r2SCAN predicts that MgZnO2 in P3m1 (+3% biaxial strain in the (0001) plane, other dimensions held) has a strain-induced change in total energy of 20.17 meV atom⁻¹ and a direction-averaged in-plane stress σip (positive for tension) of 8.570 GPa.